According to HSE06 (partly with r²SCAN force constants) + T-matrix and Boltzmann transport, the point defect W_{Si} in 3C-silicon carbide (charge +2, no free-carrier scattering, 1e20 defects/cm³) (remark: the same calculation in r2SCAN missed its lab check on dopants that give free carriers; the defect's scattering is probably a little low; from a small supercell, whose images affect the defect strongly) has an average phonon-defect scattering rate at 2 THz of 3.5 ns⁻¹, an average phonon-defect scattering rate at 3 THz of 44 ns⁻¹, an average phonon-defect scattering rate at 4 THz of 690 ns⁻¹, an average phonon-defect scattering rate at 6 THz of 150 ns⁻¹, an average phonon-defect scattering rate at 8 THz of 97 ns⁻¹ and an average phonon-defect scattering rate at 12 THz of 95 ns⁻¹.

According to r²SCAN + T-matrix and Boltzmann transport, the point defect F_{i} in monoclinic gallium(III) oxide (charge -1, no free-carrier scattering, 1e20 defects/cm³) (remark: this method missed its lab check on dopants that give free carriers; the defect's scattering is probably a little low) has an average phonon-defect scattering rate at 1.5 THz of 1.4 ns⁻¹, an average phonon-defect scattering rate at 2 THz of 6.5 ns⁻¹, an average phonon-defect scattering rate at 3 THz of 36 ns⁻¹, an average phonon-defect scattering rate at 4 THz of 85 ns⁻¹ and an average phonon-defect scattering rate at 6 THz of 87 ns⁻¹.